{"compound": "rhombohedral Ca2OS", "space_group": "R-3m, no. 166", "method": "DFT-LDA", "lowest ω_opt(Γ) (< 0 if imaginary) [cm-1]": 175.3}
{"compound": "tetragonal ordered MgS0.4Te0.6", "space_group": "I-4m2, no. 119", "method": "r2SCAN meta-GGA", "lowest ω_opt(Γ) (< 0 if imaginary) [cm-1]": 43.91, "mean clamped-ion dielectric constant": 4.645, "directionally averaged long-wavelength refractive index": 2.155, "optical birefringence (extraordinary minus ordinary)": 0.008}
{"compound": "ZrHf2Ru", "space_group": "P4mm", "method": "DFT (PBEsol)", "lowest ω_opt(Γ) (< 0 if imaginary) [cm-1]": 97.93, "ab-plane electron-phonon resistivity at 300 K [uOhm cm]": 27.80, "phonon-limited electrical resistivity ρ_c at 300 K [uOhm cm]": 47.42, "electron-phonon coupling strength λ": 0.682, "mean free path of electrons at 300 K [nm]": 3.423}
{"compound": "rhombohedral ordered Ge0.5Sn0.5S0.75Se0.25", "space_group": "R3m, no. 160", "system": "shear strain of +1.12% between the [1-100] and [0001] directions", "method": "r2SCAN meta-GGA", "remark": "doubtful: it relaxed to a cell whose proportions differ from the given one's by over 8%", "lowest ω_opt(Γ) (< 0 if imaginary) [cm-1]": 39.32}
{"compound": "trigonal ordered Sn0.125Si0.375Ge0.5", "space_group": "P3m1, no. 156", "method": "HSE06 hybrid DFT", "lowest ω_opt(Γ) (< 0 if imaginary) [cm-1]": 49.65}
{"compound": "monoclinic ordered Ba0.5Sr1.5MgP2", "space_group": "Cm, no. 8", "method": "r2SCAN meta-GGA", "lowest ω_opt(Γ) (< 0 if imaginary) [cm-1]": 76.37, "mean clamped-ion dielectric constant": 7.073, "directionally averaged long-wavelength refractive index": 2.659}
{"compound": "K2TiNbO6", "space_group": "Fm-3m", "method": "PET-OMAD-S (machine-learned potential)", "lowest ω_opt(Γ) (< 0 if imaginary) [cm-1]": -73.12}
{"compound": "rhombohedral ScCuO2", "system": "biaxially strained by +0.5% in the (11-20) plane", "method": "DFT (PBEsol)", "lowest ω_opt(Γ) (< 0 if imaginary) [cm-1]": 134.6}
{"compound": "rock-salt indium monoarsenide", "space_group": "Fm-3m, no. 225", "system": "[110] axis strained uniaxially by -3%", "method": "DFT (PBEsol)", "lowest ω_opt(Γ) (< 0 if imaginary) [cm-1]": 119.6}
{"compound": "orthorhombic ordered BeCdS0.5Te1.5", "space_group": "Pmm2, no. 25", "method": "HSE06 hybrid DFT", "lowest ω_opt(Γ) (< 0 if imaginary) [cm-1]": 30.89}
{"compound": "orthorhombic ordered Zn0.2Cd0.8S0.2Se0.8", "space_group": "Imm2, no. 44", "system": "shear strain of +1.5% between the [100] and [010] directions", "method": "DFT (PBEsol)", "lowest ω_opt(Γ) (< 0 if imaginary) [cm-1]": 33.95}
{"compound": "cubic tetrafluorogermane", "space_group": "I-43m, no. 217", "method": "r2SCAN+D3(BJ)", "lowest ω_opt(Γ) (< 0 if imaginary) [cm-1]": 138.4}
{"compound": "tetragonal lanthanum digermanide", "space_group": "I41/amd, no. 141", "system": "using the LaSi2 cell parameters", "method": "DFT (PBEsol)", "lowest ω_opt(Γ) (< 0 if imaginary) [cm-1]": 63.22}
{"compound": "cubic WMnMoAl", "space_group": "F-43m, no. 216", "method": "HSE06 hybrid DFT", "lowest ω_opt(Γ) (< 0 if imaginary) [cm-1]": 176.5}
{"compound": "monoclinic Mg2LiInSe4", "space_group": "Cm, no. 8", "method": "DFT (PBEsol)", "lowest ω_opt(Γ) (< 0 if imaginary) [cm-1]": 44.01}
{"compound": "Zr5TiN6", "space_group": "P-3m1", "method": "PET-OMAD-S (machine-learned potential)", "lowest ω_opt(Γ) (< 0 if imaginary) [cm-1]": 94.88}
{"compound": "orthorhombic Ag4Al3", "space_group": "Immm, no. 71", "system": "biaxially strained by +1% in the (001) plane", "method": "EAM (force field)", "remark": "doubtful: it relaxed to a cell whose proportions differ from the given one's by over 8%", "lowest ω_opt(Γ) (< 0 if imaginary) [cm-1]": 33.14}
{"compound": "tetragonal ordered Sn0.125Ge0.875", "space_group": "I-42m, no. 121", "method": "GFN1-xTB (tight binding)", "lowest ω_opt(Γ) (< 0 if imaginary) [cm-1]": 55.39}
{"compound": "tetragonal BaHfN2", "space_group": "P4/nmm, no. 129", "method": "r2SCAN meta-GGA", "lowest ω_opt(Γ) (< 0 if imaginary) [cm-1]": 70.98, "lattice thermal conductivity at 300 K, averaged over x, y and z [W/(m·K)]": 7.151, "phonon thermal conductivity κ_ph in the plane normal to c at 300 K [W/(m·K)]": 8.414, "c-axis lattice thermal conductivity at 300 K [W/(m·K)]": 4.626, "κ_l,avg (300 K, no isotope scattering) [W/(m·K)]": 7.183}
{"compound": "monoclinic ZnSbS3", "space_group": "C2/m, no. 12", "method": "r2SCAN+D3(BJ)", "lowest ω_opt(Γ) (< 0 if imaginary) [cm-1]": 50.20}
{"compound": "tetragonal Sr2CuAg", "space_group": "P4/mmm, no. 123", "method": "DFT (PBEsol)", "lowest ω_opt(Γ) (< 0 if imaginary) [cm-1]": 66.90, "ab-plane electron-phonon resistivity at 300 K [uOhm cm]": 16.72, "phonon-limited electrical resistivity ρ_c at 300 K [uOhm cm]": 16.12, "electron-phonon coupling strength λ": 0.418, "mean free path of electrons at 300 K [nm]": 7.106}
{"compound": "tetragonal LaScS2", "space_group": "P4/mmm, no. 123", "method": "MACE-MPA-0 (machine-learned potential)", "lowest ω_opt(Γ) (< 0 if imaginary) [cm-1]": 90.73}
{"compound": "trigonal Sn3SSe5", "space_group": "P3m1, no. 156", "method": "rev-vdW-DF2", "lowest ω_opt(Γ) (< 0 if imaginary) [cm-1]": 20.82}
{"compound": "CaF2-type nickel disilicide", "system": "(001) in-plane biaxial strain of +2%, no out-of-plane cell relaxation", "method": "MACE-MPA-0 (machine-learned potential)", "lowest ω_opt(Γ) (< 0 if imaginary) [cm-1]": 238.8}
{"compound": "Cu4TiTe4", "space_group": "I-42m", "system": "-0.75% uniaxial strain along [110]", "method": "r2SCAN meta-GGA", "lowest ω_opt(Γ) (< 0 if imaginary) [cm-1]": 63.57, "mean clamped-ion dielectric constant": 11.90, "directionally averaged long-wavelength refractive index": 3.450}
{"compound": "WC-type zirconium monosulfide", "space_group": "P-6m2, no. 187", "system": "biaxially strained by +2% in the (10-10) plane", "method": "DFT-LDA", "lowest ω_opt(Γ) (< 0 if imaginary) [cm-1]": 297.6}
{"compound": "ZrAuCd2", "space_group": "P4/mmm", "system": "on the lattice of ZrAuIn2", "method": "r2SCAN meta-GGA", "lowest ω_opt(Γ) (< 0 if imaginary) [cm-1]": 44.42}
{"compound": "ε-elemental iron", "system": "shear strain of +0.75% between the [0001] and [1-100] directions", "method": "PET-OMat-S (machine-learned potential)", "lowest ω_opt(Γ) (< 0 if imaginary) [cm-1]": 253.0}
{"compound": "tetragonal B2PAs", "space_group": "P-4m2, no. 115", "system": "at 8 GPa", "method": "DFT (PBEsol)", "lowest ω_opt(Γ) (< 0 if imaginary) [cm-1]": 242.7}
{"compound": "hexagonal Ti3Ni3GeSi2", "space_group": "P-62m, no. 189", "method": "PET-OMat-S (machine-learned potential)", "lowest ω_opt(Γ) (< 0 if imaginary) [cm-1]": 118.3}
{"compound": "orthorhombic TaW2", "space_group": "Cmcm, no. 63", "system": "using the TaNb2 cell parameters", "method": "r2SCAN meta-GGA", "lowest ω_opt(Γ) (< 0 if imaginary) [cm-1]": 107.3}
{"compound": "PtInF6", "space_group": "C2/m", "method": "r2SCAN+rVV10", "lowest ω_opt(Γ) (< 0 if imaginary) [cm-1]": 63.91}